At the r2SCAN+rVV10 level, a (110) thin film of HfCoSi (≈8-Å-thick layer with the outermost Co substituted by Pt, indices in the ordered crystal's lattice basis) shows a work function of 4.39 eV.

According to PBEsol, a (110) thin film of NbO (about 8 Å thick, with tungsten in place of the outermost niobium) has a work function of 4.50 eV.

At the r2SCAN+D3(BJ) level, a (0001) slab of Te [P3₁21] (film thickness 10.0 Å) shows a work function of 4.64 eV. In experiments on Te (P3121), the work function is 4.7 eV (polycrystal, preferred literature value).

According to PBEsol, a (0 0 1) slab of rock-salt VC (film thickness 14.4 Å) has a work function of 4.34 eV. As measured, VC (Fm-3m) has a work function of 3.85 eV (298 K).

According to r2SCAN, a (0 0 1) slab of NiFe [C2/m] (film thickness 4.3 Å) has a work function of 4.15 eV.

According to PBEsol, the (0001) surface of Ag [R-3m] (14.2 Å film) has a work function of 4.63 eV. In the lab, Ag (phase not stated) shows a work function of 4.1 eV (adjusted value, contact potential).

According to r2SCAN, a (1 0 0) slab of ZrTiGeSi₃ [C2] (film thickness 4.4 Å) has a work function of 4.03 eV.

According to PBE, a (112̄0) slab of MnFeNi [P3m1] (film thickness 6.1 Å) (remark: doubtful) has a work function of 4.44 eV.